DFT results

rev-vdW-DF2 predicts that the elementary step H2O* + Cl* → HCl* + OH* on Mo(321) (remark: not checked against measurements) has a reaction energy (each species adsorbed separately) of 1.06 eV.
RPBE//rev-vdW-DF2 predicts that the elementary step RuO(CH3)F3* + H* → RuOF3* + CH4* on Ru(0001) (remark: this method puts whole depositions too far uphill) has a reaction energy (each species adsorbed separately) of -0.59 eV.